* trigonal Cs2PdF6 in P-3m1: DFT-r2SCAN lowest zone-center optical phonon frequency (negative if imaginary) 57.65 cm^-1, ε∞ (isotropic average) 2.538, static refractive index n(0) averaged over directions 1.593, ne − no -0.035
* hexagonal TiPdAl in P-62m: MACE-MPA-0 (machine-learned potential) lowest zone-center optical phonon frequency (negative if imaginary) 92.78 cm^-1
* hexagonal CsLuS2 in P63/mmc: WC lowest zone-center optical phonon frequency (negative if imaginary) 37.31 cm^-1
* tetragonal CsRbK2OI2 in I4mm: DFT-PBEsol lowest zone-center optical phonon frequency (negative if imaginary) 33.78 cm^-1, ε∞ (isotropic average) 3.115, static refractive index n(0) averaged over directions 1.765
* tetragonal Rb2ZnO2 in I4/mmm: DFT-PBEsol lowest zone-center optical phonon frequency (negative if imaginary) 60.88 cm^-1, ε∞ (isotropic average) 2.975, average κL at 300 K 2.060 W m⁻¹ K⁻¹, in-plane (⊥ c) lattice thermal conductivity at 300 K 1.800 W m⁻¹ K⁻¹, lattice thermal conductivity in the c direction at 300 K 2.581 W m⁻¹ K⁻¹, isotopically pure lattice thermal conductivity κ_pure at 300 K, averaged over x, y and z 2.071 W m⁻¹ K⁻¹
* SnSi2 in I41/amd, -1.5% biaxial strain in the (001) plane: DFT-PBEsol lowest zone-center optical phonon frequency (negative if imaginary) 64.96 cm^-1, average κL at 300 K 37.29 W m⁻¹ K⁻¹, in-plane (⊥ c) lattice thermal conductivity at 300 K 41.85 W m⁻¹ K⁻¹, lattice thermal conductivity in the c direction at 300 K 28.19 W m⁻¹ K⁻¹, isotopically pure lattice thermal conductivity κ_pure at 300 K, averaged over x, y and z 41.58 W m⁻¹ K⁻¹
* rhombohedral In5NP4 in R3m, +3% uniaxial deformation along [0001]: SevenNet-0 (machine-learned potential) lowest zone-center optical phonon frequency (negative if imaginary) 33.41 cm^-1
* tetragonal Li2TlPO4 in I-42m, -1.5% uniaxial deformation along [100]: DFT-r2SCAN lowest zone-center optical phonon frequency (negative if imaginary) 46.32 cm^-1
* monoclinic In2AlGaAs2Sb2 in Pm: DFT-r2SCAN lowest zone-center optical phonon frequency (negative if imaginary) 45.01 cm^-1
* tetragonal CaZnPN in P4/nmm: HSE03 lowest zone-center optical phonon frequency (negative if imaginary) -167.3 cm^-1
* trigonal Pb2CGe in P3m1: DFT-r2SCAN lowest zone-center optical phonon frequency (negative if imaginary) 20.20 cm^-1
* trigonal InGaPSb in P3m1, sheared by +2.25% between the [0001] and [1-100] axes: DFT-PBEsol lowest zone-center optical phonon frequency (negative if imaginary) 42.69 cm^-1
* monoclinic CaCu2Sn2 in C2/m: AM05 lowest zone-center optical phonon frequency (negative if imaginary) 98.24 cm^-1
* Ta2NbAu in P4/mmm: DFT-r2SCAN lowest zone-center optical phonon frequency (negative if imaginary) 102.6 cm^-1
* CsCdP in P4/nmm: PET-OMat-S+D3(BJ) (machine-learned potential) lowest zone-center optical phonon frequency (negative if imaginary) 60.73 cm^-1, average κL at 300 K 2.128 W m⁻¹ K⁻¹, in-plane (⊥ c) lattice thermal conductivity at 300 K 2.716 W m⁻¹ K⁻¹, lattice thermal conductivity in the c direction at 300 K 0.952 W m⁻¹ K⁻¹, isotopically pure lattice thermal conductivity κ_pure at 300 K, averaged over x, y and z 2.149 W m⁻¹ K⁻¹
* cubic Ca3GaO in Pm-3m, (001) in-plane biaxial strain of +1.6%, no out-of-plane cell relaxation: DFT-PBEsol (remark: doubtful) lowest zone-center optical phonon frequency (negative if imaginary) 98.30 cm^-1
* CrB-type YGe in Cmcm, -3.6% uniaxial strain along [100], other dimensions held: DFT-r2SCAN lowest zone-center optical phonon frequency (negative if imaginary) 113.7 cm^-1
* 3R-GaSe, sheared by +1.5% between the [11-20] and [1-100] axes: PET-OMAD-S+D3(BJ) (machine-learned potential) lowest zone-center optical phonon frequency (negative if imaginary) 49.32 cm^-1
* half-Heusler TaRhSn: PET-MAD-S 1.6+D3(BJ) (machine-learned potential) lowest zone-center optical phonon frequency (negative if imaginary) 168.5 cm^-1, average κL at 300 K 21.43 W m⁻¹ K⁻¹, isotopically pure lattice thermal conductivity κ_pure at 300 K, averaged over x, y and z 21.83 W m⁻¹ K⁻¹
* L21 Co2MnGa, +3% uniaxial deformation along [111]: DFT-r2SCAN lowest zone-center optical phonon frequency (negative if imaginary) 201.5 cm^-1
* tetragonal Fe3SnAl2 in P4/mmm, using the Fe3GaAl2 cell parameters: DFT-r2SCAN (remark: doubtful: it relaxed to a cell whose proportions differ from the given one's by over 8%) lowest zone-center optical phonon frequency (negative if imaginary) 135.5 cm^-1
* orthorhombic ZrMo3CN3 in Amm2: DFT-PBEsol lowest zone-center optical phonon frequency (negative if imaginary) 131.8 cm^-1
* rhombohedral CdGa4P4Se in R3m: PET-OMAD-S (machine-learned potential) lowest zone-center optical phonon frequency (negative if imaginary) 37.05 cm^-1
* tetragonal MgCoGe in P4/nmm, biaxially strained by -0.75% in the (001) plane: HISS lowest zone-center optical phonon frequency (negative if imaginary) 158.7 cm^-1